Hf2Pd3Au4 [C2/m] / r2SCAN-L (remark: doubtful: it includes the strain energy of another functional's geometry) / heat of formation -0.56 eV atom⁻¹
Hg8S6TeSe [Pm] / SevenNet-0 (machine-learned potential) / heat of formation -0.14 eV atom⁻¹
Sc4TeS2 [Cmcm] / vdW-DF3-opt2 (remark: doubtful: it includes the strain energy of another functional's geometry) / heat of formation -1.56 eV atom⁻¹
Ti6Ga2C [Fm-3m] / r²SCAN (remark: doubtful) / heat of formation -0.53 eV atom⁻¹
MgAg2TiSe4 [I-4] / r²SCAN / heat of formation -0.85 eV atom⁻¹
Pt3Cu2 [R-3m] / HSE / heat of formation -0.10 eV atom⁻¹
CoPd5C2 [C2] / MACE-MPA-0 (machine-learned potential) / heat of formation 0.24 eV atom⁻¹
Co4AgNi [P-6m2] / GGA-PBEsol / heat of formation 0.18 eV atom⁻¹
Cd2HgS2Te [Cm] / PET-MAD-S 1.6 (machine-learned potential) / heat of formation -0.54 eV atom⁻¹
MgMnSn2O6 [R3] / r2SCAN+rVV10 (remark: doubtful: it includes the strain energy of another functional's geometry) / heat of formation -2.16 eV atom⁻¹
CsInTe2 [Ama2] / WC (remark: doubtful: it includes the strain energy of another functional's geometry) / heat of formation -0.64 eV atom⁻¹
SnZn5Se2Te4 [P3m1] / HSE / heat of formation -0.55 eV atom⁻¹
InGaB4 [Immm] / r²SCAN / heat of formation 0.50 eV atom⁻¹
Sc2In2N3F3 [C2] / r²SCAN / heat of formation -2.00 eV atom⁻¹
BaSrAu2Sn [Cm] / N12 (remark: doubtful: it includes the strain energy of another functional's geometry) / heat of formation -0.61 eV atom⁻¹
Sc4CoPd2Zn [R-3m] / r2SCAN+rVV10 / heat of formation -0.61 eV atom⁻¹
carbon dioxide (CO2) [Fm-3m] / HSE (remark: doubtful: it includes the strain energy of another functional's geometry) / heat of formation 2.88 eV atom⁻¹
Ti2MoS2Se4 [P3m1] / rev-vdW-DF2 / heat of formation -0.97 eV atom⁻¹
Hg2Zn3STe4 [R3m] / LDA (remark: doubtful: it includes the strain energy of another functional's geometry) / heat of formation -0.18 eV atom⁻¹
BaLaGe2 [Cmcm] / PET-OMat-S (machine-learned potential) / heat of formation -0.72 eV atom⁻¹
Co2NiGe [P4/mmm] / MACE-MPA-0 (machine-learned potential) (remark: doubtful: it relaxed to a cell whose proportions differ from the given one's by over 8%) / heat of formation -0.12 eV atom⁻¹
YSnGe [P6_3/mmc] / LDA (remark: doubtful: it includes the strain energy of another functional's geometry) / heat of formation -0.38 eV atom⁻¹
Ba3Nb2TiO9 [P-3m1] / GGA-PBEsol / heat of formation -3.07 eV atom⁻¹
ZrTiFe2Ir2In2 [P-4m2] / PET-OMat-S (machine-learned potential) / heat of formation -0.34 eV atom⁻¹
Ti3Rh6Fe2Ir [C2/m] / r²SCAN (remark: doubtful) / heat of formation -0.60 eV atom⁻¹
Cu2Ge [P4/nmm] / RPA@r2SCAN / heat of formation 0.07 eV atom⁻¹
Fe2ZnSi [P4/mmm] / GGA-PBEsol / heat of formation -0.27 eV atom⁻¹
PbBeZn2S4 [P3m1] / HSE / heat of formation -0.73 eV atom⁻¹
Ba3CaRu2O9 [P-3m1] / LDA (remark: doubtful: it includes the strain energy of another functional's geometry) / heat of formation -2.45 eV atom⁻¹
Cu2TiSe2Te [Imm2] / PET-OMat-S (machine-learned potential) / heat of formation -0.44 eV atom⁻¹
Ag3Sn [P6_3/mmc] / r²SCAN / heat of formation 0.02 eV atom⁻¹; vs measured: Ag3Sn (Pmmn): formation enthalpy -16.8 kJ/mol (298 K)
Hg4AgAl3 [P4/mmm] / r2SCAN+SOC / heat of formation 0.17 eV atom⁻¹